Relaxed structures from a DFT study of interstitial O near the interface of orthorhombic Hf0.5Zr0.5O2(100) on amorphous SiO2

They can include metastable forms and reference structures, such as a clean host or a free molecule. Learned potentials proposed many of the starting structures, and made any amorphous part.

A periodic cell (Hf50O349Si74Zr50, charge -2), relaxed in HSE06:
523
Lattice="11.3553 11.343 0 -11.2586 11.343 0 0 0 25.8547" pbc="T T T"
O 2.852 6.051 0.025
O -1.568 19.325 0.033
O -0.106 10.309 0.056
O -0.048 21.6 0.061
O 4.966 7.697 0.226
O -4.525 12.429 0.192
O 6.785 12.44 0.203
O 2.935 17.383 0.176
O 0.359 6.815 0.261
O -6.347 7.675 0.255
O -4.031 8.863 0.262
O 7.278 8.867 0.266
O 9.362 13.221 0.251
O -1.96 13.256 0.311
O 0.41 18.142 0.328
O -8.843 10.933 0.373
O 2.44 10.979 0.363
O -6.384 15.489 0.418
O 4.981 15.521 0.409
Zr -2.174 4.14 0.929
Hf 1.11 5.021 0.927
Hf -7.745 9.297 1.048
Hf 3.554 9.349 1.041
Zr -8.848 13.195 0.95
Zr 2.468 13.201 0.985
Zr -2.135 15.47 0.971
Hf 1.164 16.347 1.008
Zr 4.614 5.892 1.216
Zr -0.013 8.619 1.164
Zr 0.031 19.941 1.218
Zr -4.475 10.705 1.281
Zr 6.833 10.709 1.285
Zr 4.696 17.211 1.314
Hf -3.063 7.407 1.386
Hf 10.506 11.954 1.431
Hf -5.354 14.144 1.375
Hf 5.967 14.152 1.365
Hf -3.046 18.741 1.405
Hf -0.795 11.969 1.456
O -0.383 3.728 1.826
O -2.521 10.765 1.757
O 8.792 10.758 1.757
O -7.023 12.968 1.791
O 4.299 13.001 1.824
O -4.709 6.231 1.875
O 1.858 8.483 1.865
O -0.346 15.074 1.881
O -4.696 17.545 1.857
O 1.911 19.819 1.891
O -5.991 10.097 2.401
O 5.322 10.114 2.411
O -3.576 14.679 2.444
O 7.737 14.692 2.425
O 0.924 1.099 2.456
O 2.019 3.409 2.45
O -1.392 7.949 2.54
O 0.972 12.448 2.493
O 2.055 14.755 2.498
O -2.41 5.625 2.577
O 3.182 5.596 2.577
O 4.151 7.939 2.65
O 3.22 16.934 2.645
O -2.39 16.967 2.605
O -1.366 19.281 2.571
O -7.153 7.92 2.667
O -0.279 10.244 2.691
O -0.236 21.584 2.7
O -4.79 12.376 2.756
O 6.529 12.384 2.76
O 0.703 6.175 2.907
O 0.743 17.526 2.95
O -3.813 8.702 2.961
O 7.482 8.697 2.966
O -8.296 10.759 3.038
O 3.016 10.776 3.024
O -5.968 15.373 3.028
O 5.338 15.429 3.005
O -1.518 1.653 3.091
O -1.473 12.989 3.124
Zr 0.256 2.864 3.603
Zr -4.241 5.137 3.645
Zr 2.419 7.346 3.591
Zr -6.674 11.865 3.617
Zr 4.646 11.875 3.627
Zr 0.3 14.201 3.645
Zr 2.469 18.688 3.626
Zr -2.04 9.707 3.716
Zr 9.262 9.703 3.729
Zr -4.22 16.468 3.651
Hf 3.427 4.095 3.99
Hf -0.998 6.317 4.003
Hf -5.65 8.604 3.961
Hf 5.643 8.606 3.959
Hf -10.054 10.897 3.986
Hf 1.257 10.896 3.986
Hf -3.316 13.169 4.031
Hf 8.001 13.174 4.02
Hf 3.475 15.436 4.025
Hf -0.968 17.658 4.034
O -0.954 4.264 4.514
O -5.468 6.551 4.476
O 5.831 6.551 4.472
O 1.267 8.806 4.496
O -3.195 11.116 4.535
O 8.115 11.121 4.534
O -7.745 13.354 4.468
O 3.572 13.355 4.486
O -0.909 15.61 4.546
O 1.308 20.154 4.511
O 0.514 1.299 5.022
O -1.725 8.104 5.042
O -6.233 10.355 5.024
O 5.075 10.358 5.028
O 0.563 12.634 5.045
O 2.768 5.83 5.076
O -3.958 14.919 5.067
O 7.355 14.92 5.053
O 2.808 17.172 5.117
O -1.683 19.45 5.064
O 1.686 3.567 5.225
O -2.824 5.84 5.214
O -2.787 17.181 5.234
O -7.352 8.092 5.266
O 3.955 8.095 5.262
O -0.58 10.386 5.275
O 6.254 12.65 5.348
O 1.734 14.904 5.253
O -0.536 21.731 5.278
O -5.056 12.649 5.35
O 0.203 6.549 5.698
O -4.33 8.836 5.662
O 6.977 8.836 5.665
O -8.821 11.11 5.712
O 2.491 11.107 5.71
O 9.233 13.388 5.749
O -6.574 15.621 5.711
O 4.745 15.626 5.717
O 0.242 17.893 5.722
O -2.079 13.387 5.761
Zr -2.193 4.098 6.294
Zr 4.579 6.354 6.275
Zr 0.082 8.641 6.266
Zr -4.447 10.899 6.289
Zr 6.862 10.899 6.29
Zr -8.947 13.162 6.279
Zr 2.362 13.153 6.296
Zr -2.152 15.437 6.311
Zr 4.627 17.7 6.285
Zr 0.126 19.985 6.279
Hf 1.368 5.15 6.644
Hf -3.181 7.44 6.587
Hf -7.656 9.693 6.613
Hf 3.657 9.692 6.611
Hf -0.89 11.986 6.617
Hf 10.416 11.989 6.611
Hf -3.14 18.782 6.601
Hf -5.404 14.24 6.665
Hf 5.91 14.239 6.666
Hf 1.409 16.49 6.666
O -4.876 6.259 7.11
O 1.924 8.593 7.134
O -4.833 17.596 7.115
O 1.971 19.929 7.14
O -0.357 4.004 7.164
O -2.628 10.855 7.18
O 8.681 10.856 7.183
O -7.126 13.109 7.192
O 4.189 13.113 7.196
O -0.317 15.351 7.191
O 0.829 1.15 7.585
O -1.41 7.971 7.629
O -5.901 10.251 7.646
O 5.41 10.254 7.644
O 0.876 12.489 7.591
O -1.362 19.31 7.646
O 3.141 5.687 7.668
O -3.634 14.792 7.725
O 7.679 14.797 7.713
O 3.192 17.023 7.686
O -2.53 5.708 7.836
O -0.273 10.232 7.83
O -0.224 21.576 7.83
O 1.99 3.415 7.933
O -7.037 7.998 7.867
O 4.275 7.999 7.863
O 2.037 14.752 7.945
O -2.487 17.046 7.859
O -4.738 12.52 7.985
O 6.577 12.523 7.985
O 0.759 6.289 8.327
O -3.783 8.588 8.313
O 7.524 8.593 8.321
O 0.807 17.631 8.347
O -1.528 1.78 8.415
O -8.235 10.84 8.368
O 3.077 10.842 8.37
O -1.482 13.118 8.425
O -6.013 15.325 8.418
O 5.298 15.327 8.417
Zr 0.185 2.898 8.945
Zr -4.361 5.237 8.912
Zr 2.505 7.451 8.881
Zr 9.228 9.747 8.889
Zr -2.079 9.752 8.887
Zr -4.313 16.571 8.926
Zr 2.553 18.783 8.887
Zr -6.511 11.997 8.96
Zr 4.801 12 8.962
Zr 0.236 14.23 8.959
Hf -10.081 10.83 9.149
Hf -1.089 6.434 9.178
Hf 1.231 10.819 9.153
Hf -1.044 17.765 9.198
Hf -5.597 8.717 9.286
Hf 5.704 8.719 9.29
Hf 3.428 4.048 9.354
Hf -3.321 13.279 9.359
Hf 7.989 13.286 9.354
Hf 3.478 15.388 9.357
O -5.601 6.626 9.679
O 5.72 6.628 9.685
O 1.206 8.773 9.653
O 1.264 20.12 9.659
O -0.985 4.368 9.819
O -0.919 15.704 9.864
O -3.008 11.286 9.966
O 8.321 11.297 9.976
O -7.713 13.327 9.997
O 3.601 13.326 9.995
O 0.654 1.23 10.09
O 0.717 12.563 10.083
O 2.738 5.841 10.241
O -1.7 8.172 10.222
O -6.137 10.481 10.234
O 5.198 10.49 10.227
O -1.649 19.506 10.232
O 2.78 17.175 10.252
O -2.885 5.987 10.395
O -0.587 10.394 10.37
O -3.94 15.059 10.419
O 7.364 15.067 10.405
O -2.83 17.315 10.419
O -0.535 21.732 10.367
O -7.413 8.212 10.546
O 3.903 8.216 10.532
O 1.616 3.556 10.628
O -5.06 12.811 10.63
O 6.259 12.815 10.633
O 1.659 14.887 10.632
O -4.28 8.972 10.929
O 7.035 8.973 10.94
O 0.003 6.562 11.007
O -6.586 15.67 11.04
O 4.721 15.664 11.042
O 0.061 17.898 11.031
O -2.138 2.229 11.14
O 2.271 10.845 11.13
O -9.035 10.858 11.116
O -2.092 13.558 11.148
Zr 4.452 6.432 11.442
Zr 4.498 17.756 11.445
Zr -2.256 4.296 11.495
Zr 0.119 8.679 11.463
Zr -9.08 12.906 11.514
Zr 2.233 12.893 11.517
Zr -2.2 15.616 11.526
Zr 0.175 20.017 11.451
Zr -4.572 10.976 11.68
Zr 6.734 10.977 11.685
Hf -1.272 11.754 11.688
Hf 10.025 11.764 11.667
Hf -3.071 7.572 11.835
Hf -3.026 18.908 11.839
Hf 1.232 5.284 11.855
Hf 1.259 16.583 11.879
O -4.928 6.384 12.143
Hf -5.353 14.406 12.112
Hf 5.966 14.408 12.114
O 6.379 6.401 12.152
O 1.816 8.229 12.266
Hf -7.961 9.516 12.318
O 1.863 19.607 12.292
Hf 3.318 9.513 12.39
O -0.436 3.998 12.511
O 0.274 1.494 12.587
O -2.869 11.146 12.591
O 8.449 11.143 12.595
O 0.344 12.82 12.561
O -0.41 15.292 12.61
O 3.006 5.834 12.821
O 3.033 17.173 12.82
O -1.42 8.194 12.872
O -1.368 19.536 12.881
O -0.308 21.683 12.946
O -2.527 5.819 12.987
O -0.369 10.331 12.959
O -7.803 12.333 12.969
O 3.519 12.339 12.97
O -2.484 17.159 13.007
O -6.145 10.401 13.072
O 5.169 10.409 13.085
O -5.196 12.623 13.131
O 6.127 12.628 13.133
O -6.694 7.743 13.177
O 4.618 7.768 13.175
O -3.811 15.17 13.234
O 7.516 15.17 13.226
O 1.897 3.273 13.283
O 1.95 14.621 13.268
Si 0.283 2.874 13.41
O -4.033 8.301 13.502
O 7.288 8.302 13.525
Si 0.351 14.149 13.473
Si -5.201 7.243 13.559
Si 6.104 7.258 13.569
O -6.729 14.78 13.56
O 4.587 14.785 13.556
O 0.806 5.847 13.766
Si -6.479 11.85 13.782
Si 4.841 11.863 13.79
O 0.845 17.201 13.786
Si -0.928 20.628 14.026
Si -0.988 9.273 14.056
Si -3.479 5.169 14.156
O -8.597 9.866 14.185
O 2.659 9.873 14.203
Si -3.451 16.511 14.163
Si 2.276 6.155 14.321
Si 2.322 17.477 14.324
Si 3.173 3.53 14.389
Si 3.223 14.86 14.378
O -4.812 6.035 14.604
O -4.779 17.385 14.61
O 0.292 8.702 14.819
O 0.357 20.076 14.813
O -0.283 2.657 14.853
O -0.07 13.786 14.922
O -2.177 9.543 15.101
O 9.2 9.581 15.137
O 2.903 4.913 15.16
O 2.53 7.475 15.163
O 2.959 16.244 15.16
O 2.576 18.795 15.197
Si 1.921 20.283 15.191
Si 1.834 8.963 15.271
O -6.518 11.978 15.405
O 4.815 12.01 15.411
O -2.612 4.989 15.495
O -8.346 13.728 15.499
O 2.939 13.703 15.462
O -2.594 16.321 15.51
O -10.909 11.629 15.987
Si -0.253 1.765 16.201
O 0.531 11.441 16.264
Si -0.033 12.908 16.326
Si -7.123 13.152 16.382
Si 4.151 13.164 16.377
O -1.843 7.352 16.466
O 5.129 14.467 16.544
O -1.744 18.673 16.462
Si -2.165 8.953 16.639
O -1.627 12.895 16.646
O 9.554 12.911 16.601
O -6.079 14.39 16.557
Si -2.053 20.262 16.636
Si -1.83 17.08 16.742
O 1.823 20.899 16.705
Si -1.903 5.774 16.753
O 1.811 9.462 16.782
O -0.427 16.327 17.013
O -0.515 5.004 17.071
Si 0.578 21.834 17.159
O 0.545 2.638 17.291
O 0.712 13.977 17.314
O -3.629 9.097 17.409
O 7.787 9.142 17.424
O -1.044 9.771 17.388
O 7.549 14.364 17.367
O -0.811 21.005 17.392
O -3.681 14.213 17.483
Si 0.563 10.195 17.643
Si -5.131 14.785 17.811
Si 6.09 14.88 17.778
O -7.596 12.73 17.879
O 3.704 12.747 17.873
Si 8.772 13.481 17.89
Si -2.381 13.397 17.961
Si -0.2 3.81 18.14
O -2.692 5.536 18.126
Si -0.088 15.132 18.088
O -5.089 16.372 18.149
O -2.577 16.876 18.142
O 6.138 16.453 18.172
O -10.502 11.335 18.515
O -1.547 3.068 18.714
O 0.684 11.494 18.711
O 8.203 12.226 18.717
O -1.407 14.438 18.737
O -2.8 12.134 18.841
Si -4.251 8.877 18.909
Si 7.079 8.893 18.901
O 0.66 9.076 18.921
Si -3.98 5.771 19.028
Si -3.899 17.103 19.005
O -5.694 13.995 19.098
O 5.6 14.045 19.065
O 7.274 7.336 19.219
O -5.866 9.032 19.217
O 5.5 9.114 19.215
O -4.041 7.335 19.314
Si 4.259 13.19 19.349
O 0.78 15.731 19.29
O 0.7 4.266 19.358
Si -7.036 13.147 19.365
O 1.224 6.846 19.618
O 1.365 18.261 19.716
O -3.535 9.886 19.938
O 7.888 9.877 19.907
Si 8.518 11.352 20.031
Si 0.374 22.289 20.01
Si -2.609 11.197 20.137
O -6.645 11.802 20.142
O 4.674 11.875 20.148
O 0.619 20.714 20.068
O 3.109 8.34 20.178
Si 1.417 8.451 20.235
O 10.094 11.256 20.248
Si 1.184 5.457 20.345
Si 0.453 11.059 20.259
O -3.837 5.009 20.444
O -7.962 13.973 20.417
O 3.328 14.059 20.366
Si 1.208 16.793 20.381
O -8.216 8.739 20.489
Si 4.589 8.725 20.548
O -1.134 10.725 20.467
O -3.779 16.416 20.451
Si 1.606 19.588 20.605
Si -6.605 8.785 20.651
O 2.67 5.089 20.875
O 1.515 10.064 20.919
O 2.635 16.451 21.019
O -10.175 11.743 21.142
O 0.681 12.364 21.25
O 5.093 15.766 21.175
O 5.316 7.485 21.338
O -3.152 12.116 21.348
O 7.943 12.146 21.287
O -6.154 15.641 21.25
Si 3.565 3.908 21.421
O -6.108 7.432 21.391
Si 3.606 15.259 21.445
O 0.239 5.443 21.68
O 0.572 8.022 21.688
O -6.214 9.922 21.743
O 4.719 9.891 21.693
Si -6.554 11.488 21.729
Si 4.538 11.479 21.715
Si -4.655 15.936 21.716
Si 6.597 15.918 21.694
O 0.195 16.901 21.65
O 1.09 19.305 22.12
O -3.969 14.571 22.233
O 3.161 11.986 22.329
O 7.121 14.505 22.25
Si 7.161 12.908 22.437
Si -3.95 12.971 22.412
O -7.946 11.754 22.458
O -5.461 12.402 22.481
Si 0.336 6.763 22.631
Si -9.525 11.974 22.585
Si 1.579 12.196 22.56
O 5.7 12.249 22.565
O -4.808 5.719 22.849
Si 0.494 17.969 22.835
Si -5.82 6.985 22.917
Si 5.515 7.049 22.871
O -4.753 17.095 22.853
O 3.337 3.691 23.027
O 3.489 15.005 23.054
O 1.401 2.1 23.175
O 1.401 13.625 23.331
O -0.959 6.753 23.631
O 4.131 6.755 23.639
O 1.591 6.605 23.653
O -10.068 10.903 23.689
O 1.151 11.068 23.677
O 4.161 18.01 23.69
O -0.852 18.104 23.713
O -5.102 8.175 23.778
O 6.232 8.233 23.756
O -3.175 12.748 23.824
O 8.046 12.707 23.791
O 1.672 17.568 23.855
Si 2.499 2.861 24.131
Si 2.612 14.25 24.199
Si 2.819 7.065 24.567
Si 2.883 18.293 24.668
O -7.945 13.114 24.989
O 3.406 13.134 25.04
Si -1.103 6.464 25.219
O 2.726 8.567 25.166
Si 5.907 8.71 25.243
O 2.733 19.826 25.159
Si -5.408 8.682 25.259
Si -10.157 11.093 25.272
Si 1.122 11.174 25.257
Si -3.336 13.269 25.309
Si 7.967 13.253 25.28
Si -1.05 17.786 25.301
O 1.856 3.594 25.491
O -0.608 4.824 25.524
O -6.078 10.11 25.63
O 5.247 10.138 25.641
O 7.509 14.762 25.641
O 1.99 14.969 25.587
O -0.554 16.152 25.579
O -3.824 14.768 25.674
O 0.596 1.215 25.791
O -2.647 5.912 25.818
O -1.612 8.002 25.843
O 0.629 12.621 25.847
O -2.602 17.238 25.845
